At the PET-OMAD-S (machine-learned potential) level, CdPb3SSeTe2 [Fmmm] (remark: doubtful: the cell and its end members may not have kept one structure) shows an E_mix (ref. Pb4SSeTe2 and Cd4SSeTe2, both Pmmm) of -4.267 meV atom⁻¹.